{"formula": "BiW2O7", "sg": "P2/c", "xc": "r²SCAN+U", "bulk modulus [GPa]": 101}
{"formula": "Sr7Al2Ti4V2As2O17", "sg": "I4/mmm", "case": "u: 5.8, j: 0.8, double counting: following, bands: pbesol, kelvin: 600", "xc": "PBEsol+DMFT at 600 K with U = 5.8 eV and J = 0.8 eV", "proportion of states on the magnetic ions at the poorer edge of the DMFT band gap, defined as 0 if the gap is absent or set by a broad band [%]": 0.00}
{"formula": "MnCoAl2", "sg": "P4/mmm", "xc": "DFT-r2SCAN", "formation enthalpy [eV atom⁻¹]": -0.37}
{"formula": "XeBr2", "sg": "Pmma", "xc": "r²SCAN+rVV10", "ρ_calc [g/cc]": 3.73, "atomisation energy per atom [eV atom⁻¹]": 1.02}
{"formula": "KHf10Ta10Te10", "sg": "I4/m", "xc": "a learned potential, on a structure that the potential relaxed and DFT didn't", "MLIP-relaxed volume (no DFT relaxation) [Å^3/atom]": 25.66, "ΔEf with both energy and relaxation from an ML potential instead of DFT [eV atom⁻¹]": -0.531, "ΔE_MLIP vs. competing phases (MLIP-relaxed, not DFT-relaxed) [meV per atom]": 67}
{"formula": "FeZrF7", "sg": "Cmme", "xc": "r²SCAN+U+rVV10", "theoretical min. direct gap [eV]": 4.00}
{"formula": "chalcopyrite CdSnSb2", "case": "(110) surface plane", "xc": "r²SCAN+rVV10", "IP [eV]": 4.80}
{"formula": "Sc8Ni5Ga3", "sg": "Pm-3m", "case": "(110) surface plane, spin polarization neglected", "xc": "DFT-PBEsol", "surface energy per unit area [J/m2]": 1.37}